Computed values

[vdW-DF2] pyrrolidine adsorbed on bare Cu(111), molecular adsorbate, areal density 1.14 nm⁻²: shortest bond from adsorbate N to surface Cu = 2.27 angstrom